trigonal Mo2W2S3Te5 [P3m1, no. 156] / rVV10 / calculated gap between filled and empty levels 0.000 eV
InAs / DFT (r2SCAN) / calculated gap between filled and empty levels 0.082 eV
SnGe2C [P-6m2], neutral Ge-on-Sn antisite, 32-atom cell / DFT-PBEsol / calculated gap between filled and empty levels 0.000 eV
Pd3NiS4 [P42/m], neutral Ni vacancy, 32-atom cell / DFT (r2SCAN) / calculated gap between filled and empty levels 0.000 eV
tetragonal BiIn4Te2 [I4_1/amd, no. 141], Sb_{Bi} center, 1 in 4 / hybrid DFT (HSE06) / calculated gap between filled and empty levels 0.000 eV
Ti2Pd2InSb [Fdd2], Ge substituting for In, 1 in 4 / hybrid DFT (HSE06) / calculated gap between filled and empty levels 0.000 eV
monoclinic Ga2In6P2As5Te [Cm, no. 8], close pair / DFT (LDA) / calculated gap between filled and empty levels 0.000 eV
beta-MoMgO4 [C2/m, no. 12], Au_{Mo} center (site 1 of 2), 1 in 4 / DFT (r2SCAN) / calculated gap between filled and empty levels 0.898 eV
monoclinic Bi2Sr2O5 [P2_1/m, no. 11], Zn_{Bi} center (site 2 of 2), 1 in 8 / PBE0 / calculated gap between filled and empty levels 2.133 eV / net spin moment of the cell 1 μB / largest spin moment on one atom 0.442 μB
triclinic Ag2Te2Se [P-1, no. 2] / TM / calculated gap between filled and empty levels 0.000 eV
BaSrSbI [R3m], Ge substituting for Sb, 1 in 7 / DFT (r2SCAN) / calculated gap between filled and empty levels 0.371 eV
monoclinic Al2Ga5P4Sb3 [Cm, no. 8] / DFT (r2SCAN) / calculated gap between filled and empty levels 0.000 eV